Simulation summary

With PBEsol, we obtain for Si: the Si(001) surface with 1 As, 1 P and 4 H added, structure 1ea329 an energy relative to the initial configuration of 0.06 eV.
Calculations on HfO2: monoclinic HfO2 with 1 C, 1 N and 1 H added, and 1 O removed, structure 177e95 with PBEsol yield an energy relative to the initial configuration of -7.21 eV.